Computed values

formula; symmetry; system; theory; result
LiAuS; Fddd; -; DFT-r2SCAN; calculated VBM–CBM gap 1.79 eV
β-SnB4O7; -; conduction electrons; HSE06 + SOC; "Seebeck coefficient at 600 K and a carrier concentration of 1e+18 cm⁻³ -531 μV K⁻¹; Seebeck coefficient at 600 K and a carrier concentration of 1e+19 cm⁻³ -335 μV K⁻¹; Seebeck coefficient at 600 K and a carrier concentration of 1e+20 cm⁻³ -155 μV K⁻¹; Seebeck coefficient at 600 K and a carrier concentration of 1e+21 cm⁻³ -33 μV K⁻¹"
Al4C2SeS; I-4; electrons; HSE06 + SOC; "Seebeck coefficient at 600 K and a carrier concentration of 1e+18 cm⁻³ -448 μV K⁻¹; Seebeck coefficient at 600 K and a carrier concentration of 1e+19 cm⁻³ -257 μV K⁻¹; Seebeck coefficient at 600 K and a carrier concentration of 1e+20 cm⁻³ -112 μV K⁻¹"
Ti3Ni20B6; Fm-3m; -; DFT-r2SCAN; "plasma frequency 2.6 eV; root-mean-square Fermi velocity 0.18 ×10⁶ m/s; spin-summed Fermi-level DOS 0.80 per eV per atom; λ 0.30; electron-phonon coupling parameter for transport 0.31; phonon energy ħω where cumulative λtr(ω) reaches λtr/2 25 meV"
Al2(PO4)(OH)3; C2/m; electrons; r2SCAN + SOC; "Seebeck coefficient at 600 K and a carrier concentration of 1e+18 cm⁻³ -492 μV K⁻¹; Seebeck coefficient at 600 K and a carrier concentration of 1e+19 cm⁻³ -296 μV K⁻¹; Seebeck coefficient at 600 K and a carrier concentration of 1e+20 cm⁻³ -122 μV K⁻¹"
Ti(SO4)2; R3; -; DFT-r2SCAN; "high-frequency edge of the phonon DOS 1407 cm^-1; highest LO phonon frequency at Γ 1407 cm^-1; arithmetic mean of the phonon frequencies 515 cm^-1; Debye temperature θD from the average phonon frequency 989 K; widest phononic band gap 211 cm^-1; zero-point energy (ZPE) 95.9 meV/atom"
Ag2Al2TeSe3; C2; -; r2SCAN+rVV10 and r2SCAN; stiffness coefficient c46 -2.6 GPa
SrGe4O9; P321; at 300 K; DFT-r2SCAN; "100 × F_cubic/F_harmonic at classical thermal displacements 13; four-phonon scattering as a percentage of all scattering of heat-carrying phonons 15; Wigner coherence term as a percentage of total κL 31"